Calculated properties

Formula	System	Theory	Remark	Result
5-atom iron nucleus on the surface of monolayer WS2	most stable configuration found, no reaction with the surface	r2SCAN+rVV10	this method missed its lab check; rests on an intact structure that is metastable against reacting with the surface	E_frag (3 + 2 atoms, fragments adsorbed) 2.88 eV
clean GaAs(110) surface under +3.0% in-plane strain	neutral Zn atom on Ga's site, 1.44 nm² slab cell	r2SCAN+rVV10	-	net Bader charge on the Zn atom in the outermost atomic layer 0.54 e; q_Bader(Zn), second atomic layer 0.56 e; QTAIM charge of the Zn atom in the third atomic layer 0.57 e; net atomic charge of Zn from Bader analysis, fourth atomic layer 0.58 e; Bader atomic charge of Zn in layer 6 0.58 e
O-site F in amorphous Ga-Zn mixed oxide ([Ga]:[Zn] = 1:5)	O site, originally CN = 4 with r(O–Zn) = 1.82, 2.05, 2.12, 2.18 Å	HISS	a learned potential made the glass; not checked against measurements; one site in one model	reaction energy for filling the oxygen vacancy with ½F2 (charge state 0 → +1, Fermi level at the CBM, negative if favorable) -4.40 eV
non-crystalline Ga-Zn oxide of metal composition Ga:Zn = 2:1	Ga atom (bonded to 4 O; 3.71 Å from the defect) at interstitial H (charge -1; as H on metal; nearest metals Ga at 1.6 Å, Zn at 1.8 Å, Ga at 2.9 Å, Ga at 3.2 Å and Zn at 3.2 Å)	DFT (r2SCAN)	not checked against measurements; a learned potential made the glass; usually not the lowest form at this charge; without the cell's charged background, about 0.2 eV higher per unit of positive charge; with the core hole its sign may differ	Ga 1s binding energy shift without final-state effects, relative to the Ga average in the defect-free film -0.44 eV; Ga 1s binding energy shift without final-state effects, relative to the same atom in the absence of the defect -0.11 eV
conversion of adsorbed CNC(CH3)NC and adsorbed oxygen into adsorbed CNC(CH2)NC and adsorbed OH on Ni(111)	-	harmonic transition-state theory on optB88-vdW//rev-vdW-DF2	the same calculation in rev-vdW-DF2 missed its lab check on barriers	log10 of the forward rate constant in s⁻¹ at 200 °C, per site at unit coverages -1.2; log10 of the forward rate constant in s⁻¹ at 300 °C, per site at unit coverages 1.1; log10 of the forward rate constant in s⁻¹ at 400 °C, per site at unit coverages 2.8; log10 of the reverse rate constant in s⁻¹ at 300 °C, per site at unit coverages 8.1
InP	vacancy on the P sublattice adjacent to P-site C (V_P–C_P), charge +1, spin 1/2, about Cs symmetry, nucleus: In with 4 P at 2.55 to 2.58 Å, 4.1 Å from the atom with the most spin	r2SCAN on HSE06 geometries	this charge is never the stable one	Voronoi spin population of the atom 0.008 electrons
amorphous SiO2 network averaging 1/6 OH group per Si atom (model stoichiometry Si36O75H6)	reaction Si-O + H2S → Si-SH + H-O of one molecule with one Si-O bond, attack on the Si of an SiO4 unit at one 1.61 Å bond chosen for a low saddle point, leaving O shared by 2 Si with a bridging angle of 140°	r2SCAN on r2SCAN+rVV10 geometries	barely checked against measurements; the glass is a bond-switching model; probably about 0.2 eV too low, to judge by coupled cluster on molecules; the highest of 2 saddles	barrier height ΔE‡ relative to the infinitely separated molecule and glass 1.38 eV; activation energy Ea from the lowest-energy pre-reaction state at the bond 1.58 eV
non-crystalline In-Zn oxide of metal composition In:Zn = 5:1	O atom (bonded to 1 In and 3 Zn; 3.18 Å from the defect) at an O vacancy (charge 0; the missing O was bonded to 2 In and 1 Zn; nearest metals Zn at 1.7 Å, In at 2.1 Å, In at 2.5 Å, Zn at 2.7 Å and In at 3.0 Å)	DFT (r2SCAN)	not checked against measurements; a learned potential made the glass; it may ionize in a larger cell; with the core hole its sign may differ	O 1s binding energy shift without final-state effects, relative to the O average in the defect-free film 0.37 eV; O 1s binding energy shift without final-state effects, relative to the same atom in the absence of the defect 0.13 eV